Computed values

crystal  space group  theory  average volume per atom [A^3/atom]
Al<sub>5</sub>Cu<sub>3</sub>  Cmm2, #35  SOGGA  14